| formula | space group | system | functional | remark | result | measured |
|---|---|---|---|---|---|---|
| UIr<sub>2</sub>Si<sub>2</sub> | #139 | - | rVV10 | doubtful: it includes the strain energy of another functional's geometry | formation energy per atom -0.74 eV per atom | - |
| PdCrSe<sub>4</sub> | #10 | ↑↓↑↓ spin stacking of (001) planes | HSE06 hybrid DFT | - | net magnetic moment μ 0.00 μB/atom | - |
| Sn<sub>2</sub>BiNbO<sub>6</sub> | #146 | under uniaxial strain of +4.5% in the [11-20] direction | HSE06 hybrid DFT | - | theoretical bandgap 2.64 eV | - |
| ordered Ta<sub>1.5</sub>Nb<sub>0.5</sub>O<sub>5</sub> | #8 | - | DD-PBE0 | - | theoretical direct band gap 3.388 eV | - |
| LuNbO<sub>4</sub> | #141 | - | DFT (PBEsol) | - | average electron effective mass 0.99 m₀ | - |
| Sc<sub>3</sub>S<sub>4</sub> | #220 | - | DFT (PBEsol) | - | min. optical phonon freq. at Γ (imag. as negative) -64.78 1/cm | - |
| SrO6Br2 | C2/c | - | PBE0 | - | min. optical phonon freq. at Γ (imag. as negative) 62.03 1/cm | - |
| Ba3SrTaNbO9 | P3m1 | - | DFT (PBEsol) | - | cell volume per atom 15.5 Å^3/atom | - |
| W2VSnS8 | Imm2 | -2.25% biaxial strain in the (010) plane, other dimensions held | HSE06+D3(BJ) | - | E<sub>strain</sub> 14.19 meV atom⁻¹; mean biaxial stress (tension positive) -5.885 GPa | - |
| N | #194 | - | rev-vdW-DF2 | doubtful | directional harmonic mean hole mass ⟨1/m<sub>h</sub>*⟩⁻¹ 3.337 m₀ | - |
| Sr<sub>2</sub>Nb<sub>2</sub>O<sub>7</sub> | #36 | -3% uniaxial deformation along [100], cell otherwise fixed | r2SCAN meta-GGA | - | theoretical direct band gap 3.573 eV | unstrained Sr2Nb2O7 (layered perovskite, Cmc21): band gap = 3.9 eV |
| CaAuZn<sub>2</sub>Ga | #107 | - | HSE06 hybrid DFT | - | electronic density of states near the Fermi level (within about 0.2 eV) 0.413 states/eV per atom | - |